crystal	space group	case	theory	remark	result
cubic YRhTe	#216	n-type conduction	r²SCAN + spin-orbit coupling	The undoped crystal's own electrons and holes change the coefficient by 10 μV/K or more up to 10¹⁸ per cm³ at 600 K and up to 10¹⁹ at 900 K, and the second set's often at heavier doping and lower temperature too. Those values hang on the gap, and on giving electrons and holes the same relaxation time. r2SCAN usually makes a gap too narrow. HSE06 gives these bands a gap of 0.79 eV	absolute Seebeck coefficient S(T = 300 K) at doping level N = 1e+18 cm⁻³ -292 uV/K; absolute Seebeck coefficient S(T = 300 K) at doping level N = 1e+19 cm⁻³ -140 uV/K; absolute Seebeck coefficient S(T = 300 K) at doping level N = 1e+20 cm⁻³ -124 uV/K; absolute Seebeck coefficient S(T = 300 K) at doping level N = 1e+21 cm⁻³ -47 uV/K
tetragonal AgIn5Se8	#111	-	r²SCAN+rVV10	-	specific heat at constant volume at 298 K 0.255 kJ/(kg K)
Al2Te5	C2/m	-	r²SCAN+rVV10	-	vibrational Helmholtz free energy at 50 K 25 meV per atom; vibrational Helmholtz free energy at 100 K 19 meV per atom; vibrational Helmholtz free energy at 200 K -8 meV per atom; vibrational Helmholtz free energy at 298 K -45 meV per atom; vibrational Helmholtz free energy at 600 K -202 meV per atom; vibrational Helmholtz free energy at 1000 K -471 meV per atom
orthorhombic Y2RhSbO7	#74	temperature: 300 K	r²SCAN	-	upper cut-off frequency enclosing 50% of the integrated spectral thermal conductivity κ(ω) 59 cm-1; upper cut-off frequency enclosing 90% of the integrated spectral thermal conductivity κ(ω) 164 cm-1
orthorhombic ZrP2S7	#70	temperature: 600 K	r²SCAN+rVV10	-	median phonon MFP for thermal transport 22 nm; median group velocity of heat-carrying phonons 2.1 km/s; thermal-conductivity-weighted median phonon lifetime 8.4 ps
triclinic BaAg2SiSeS3	#1	n-type conduction	HSE06 + spin-orbit coupling	-	absolute Seebeck coefficient S(T = 900 K) at doping level N = 1e+18 cm⁻³ -489 uV/K; absolute Seebeck coefficient S(T = 900 K) at doping level N = 1e+19 cm⁻³ -295 uV/K; absolute Seebeck coefficient S(T = 900 K) at doping level N = 1e+20 cm⁻³ -139 uV/K
tetragonal Lu2MoO6	#121	-	r²SCAN	-	frequency of the strongest IR mode 801 cm-1; intensity of the strongest infrared line 2835 km/mol; total infrared intensity 7643 km/mol; highest infrared-active longitudinal optical mode frequency 987 cm-1
tetragonal Tl2CdGeTe4	#121	valence-band holes	r²SCAN + spin-orbit coupling	The undoped crystal's own electrons and holes change the coefficient by 10 μV/K or more up to 10¹⁹ per cm³ at 600 K and up to 10¹⁹ at 900 K, and the second set's often at heavier doping and lower temperature too. Those values, of which some even have their sign reversed, hang on the gap, and on giving electrons and holes the same relaxation time. r2SCAN usually makes a gap too narrow. HSE06 gives these bands a gap of 0.59 eV	absolute Seebeck coefficient S(T = 900 K) at doping level N = 1e+18 cm⁻³ -98 uV/K; absolute Seebeck coefficient S(T = 900 K) at doping level N = 1e+19 cm⁻³ 83 uV/K; absolute Seebeck coefficient S(T = 900 K) at doping level N = 1e+20 cm⁻³ 191 uV/K; absolute Seebeck coefficient S(T = 900 K) at doping level N = 1e+21 cm⁻³ 92 uV/K
CeNbO4	C2/c	-	r²SCAN+U	-	shortest Nb–O distance 1.85 angstrom; shortest Ce–O distance 2.43 angstrom
monoclinic CrTeSe4	#10	-	r²SCAN+rVV10	-	vibrational Helmholtz free energy at 50 K 27 meV per atom; vibrational Helmholtz free energy at 100 K 22 meV per atom; vibrational Helmholtz free energy at 200 K 1 meV per atom; vibrational Helmholtz free energy at 298 K -32 meV per atom; vibrational Helmholtz free energy at 600 K -175 meV per atom; vibrational Helmholtz free energy at 1000 K -424 meV per atom
Be2SnGeAs4	I-4	at 300 K	r²SCAN	-	κ_lat (a axis) 32 W m-1 K-1; b-direction phonon thermal conductivity kph 32 W m-1 K-1; phonon thermal conductivity parallel to c 27 W m-1 K-1
GdAlO3 perovskite	Pnma	-	r²SCAN	-	percent expansion of the a axis for 1% volume expansion 0.43; per cent change in b-axis length for a unit-cell volume change of 1 per cent 0.32; Δc/c0 in percent at a ΔV/V0 of 1% 0.25